Computed values

When bromine replacing oxygen in beta-gallium oxide [C2/m] (charge +2, spin 1/2, on the O site with 3 Ga at a mean 1.91 Å, about C1 symmetry, nucleus: Br with 3 Ga at 2.48 to 2.64 Å and 2 O at 2.51 to 2.81 Å, part of the defect, 2.51 Å from the atom with the most spin) is calculated with r2SCAN on HSE06 geometries (remark: this charge is never the stable one; the isotropic part lacks core polarization; in a test radical the isotropic part was over 25% off the all-electron value), the isotropic ⁷⁹Br hyperfine coupling a is 389 MHz and the anisotropic ⁷⁹Br hyperfine constant b (A∥ = a + 2b) is 247 MHz.

When Ni on Si's site in Si2N2O [Cmc21] (charge -1, spin 3/2, about C1 symmetry, nucleus: Si with 1 O at 1.59 Å and 3 N at 1.73 to 1.74 Å, 3.15 Å from the atom with the most spin) is calculated with PBEsol on HSE06 geometries, the Voronoi spin population of the atom is 0.014 electrons.

When a pair made of magnesium replacing silicon and a fluorine interstitial defect in 4H-silicon carbide (4H polytype, charge 0, spin 1/2, on the quasi-cubic site of Si, about Cs symmetry, nucleus: Si with 4 C at 1.86 to 1.93 Å and 1 Mg at 2.64 Å, 1.86 Å from the atom with the most spin) is calculated with HSE06 hybrid DFT, the Voronoi spin population of the atom is 0.011 electrons, the l = 0 projected spin population in the atom's PAW sphere is -0.003 electrons, the site-projected net spin of p character (PAW sphere) is -0.007 electrons and the integrated d spin density inside the atomic PAW sphere is 0.014 electrons.

We ran rev-vdW-DF2 on oxygen outdiffusion at silicon-terminated tetragonal MoSi$_{2}$(112) (the most weakly bound atom of an adsorbed layer of 4.8 O atoms/nm² (4 per cell), with the others left on the surface, from its most stable site up to 2.15 Å deep to that on the surface) (remark: not checked against measurements; a lower route may have been missed; not the effective barrier, as the route passes a lower minimum that would trap the atom) and found that its saddle-point energy relative to the initial site, ZPE not included is 0.35 eV.